Simulation summary

crystal  space group  case  method  remark  isotropic ⁹¹Zr hyperfine coupling a [MHz]
baddeleyite (ZrO$_{2}$)  -  Tc-on-Zr substitution ($\mathrm{Tc_{Zr}}$), charge -1, spin 1, about C1 symmetry, nucleus: Zr with 7 O at 2.05 to 2.27 Å, 3.18 Å from the atom with the most spin  PBEsol on HSE06 geometries  hardly checked against measurements for such a metal; the isotropic part is numerically unsure by about 3 MHz; the isotropic part lacks core polarization  -8.83
HfZrO$_{4}$  Pc, No. 7  La–H defect pair ($\mathrm{La_{Hf}}$–$\mathrm{H_{i}}$), polar orthorhombic phase, Hf and Zr in alternate (001) planes, charge -1, spin 1/2, about C1 symmetry, nucleus: Zr with 7 O at 2.03 to 2.30 Å, 3.53 Å from the atom with the most spin  HSE06  hardly checked against measurements for such a metal; this charge is never the stable one; much of the isotropic part may be the PAW potential's error; the isotropic part is numerically unsure by about 3 MHz; the orbital term is left out, and may be large; the isotropic part lacks core polarization  -11.6